formula; system; theory; remark; result
adsorbed C₆H₆ on Mo(321); -; r2SCAN+rVV10//rev-vdW-DF2; the same calculation in rev-vdW-DF2 missed its lab check; "chemisorption or physisorption energy (negative if bound) -2.82 eV; formation energy ΔEf with respect to gaseous CH₄ and H₂ 4.45 eV"
SiH₃(NiPr₂) adsorbate on a clean TiN(100) substrate; molecular adsorbate, areal density 0.86 nm⁻²; r2SCAN+rVV10; this method missed its lab check; E_slab+ads − E_slab − E_ads,free -1.69 eV
NO adsorbed on hydroxylated α-Al2O3(0001), with 15.3 bridging OH per nm²; coverage 0.73 per nm², intact; rev-vdW-DF2//r2SCAN+rVV10; not checked against measurements; E_slab+ads − E_slab − E_ads,free -0.29 eV
ClF₃ on α-cristobalite SiO₂ (101) with 4.9 CH₃ groups bonded to Si per square nanometre; molecular adsorbate, areal density 0.61 nm⁻²; HSE06-D3//r2SCAN+rVV10; "not checked against measurements; at best metastable, as a reacted form is lower in r2SCAN+rVV10"; E_slab+ads − E_slab − E_ads,free -0.29 eV
HfI₄/hydroxylated m-ZrO₂(1̄11), bridging OH density 4.5 nm⁻²; molecular adsorbate, areal density 0.75 nm⁻²; ωB97M-V//r2SCAN+rVV10; "not checked against measurements; a bond of the surface opens"; E_slab+ads − E_slab − E_ads,free -3.66 eV
CH₃NH₂* on Si-terminated CoSi₂(111); -; RPBE//rev-vdW-DF2; the same calculation in rev-vdW-DF2 missed its lab check; "chemisorption or physisorption energy (negative if bound) -0.58 eV; formation energy relative to CH₄(g), NH₃(g) and H₂(g) 0.58 eV"
Rh(acac)3* on Rh(111) with 5.1 O* per nm²; 1.57 nm² cell, acac: acetylacetonate; RPBE//rev-vdW-DF2; the same calculation in rev-vdW-DF2 missed its lab check on clean surfaces; "chemisorption or physisorption energy (negative if bound) 2.88 eV; change in E_ads with respect to the pristine surface (positive = less strongly bound) 1.33 eV"
AlEt3 adsorbed on Ge(100)-(2×1), with one H on each dimer atom; molecular adsorbate, areal density 0.78 nm⁻²; RPBE-D3//r2SCAN+rVV10; "not checked against measurements; counts from the monomer, though the vapour can be largely dimers"; E_slab+ads − E_slab − E_ads,free -0.68 eV
HCl adsorption complex on clean Ir(111); molecular adsorbate, areal density 0.98 nm⁻²; RPA@PBEsol//r2SCAN+rVV10; "not checked against measurements; at best metastable, as a reacted form is lower in r2SCAN+rVV10"; E_slab+ads − E_slab − E_ads,free -0.11 eV
TaCl5 adsorbed on Al-terminated Al3Ta(110); -; optB88-vdW//rev-vdW-DF2; the same calculation in rev-vdW-DF2 missed its lab check; "chemisorption or physisorption energy (negative if bound) -2.33 eV; reaction energy of formation from solid tantalum, gaseous HCl and gaseous H₂ -6.64 eV"
Sn(NMe2)4 adsorbed on hydroxylated monoclinic HfO2(-111), with 2.3 terminal OH and 2.3 bridging OH per nm²; molecular adsorbate, areal density 0.76 nm⁻²; rev-vdW-DF2//r2SCAN+rVV10; "not checked against measurements; at best metastable, as a reacted form is lower in r2SCAN+rVV10"; E_slab+ads − E_slab − E_ads,free -1.77 eV
MoO₂Cl₂/GaN(0001) with OH and H₂O on the top-layer Ga atoms in a 3:1 ratio; molecular adsorbate, areal density 0.95 nm⁻²; rev-vdW-DF2//r2SCAN+rVV10; "not checked against measurements; the slab has an unscreened polarization field; the surface is metastable, as it has a lower form; a bond of the surface opens"; E_slab+ads − E_slab − E_ads,free -0.91 eV